Computed values

* stannite Cu2ZnGeSe4 in I-42m, point defect F_Se, in the growth that favours it most: r2SCAN with HSE06 band edges midgap formation energy 1.55 eV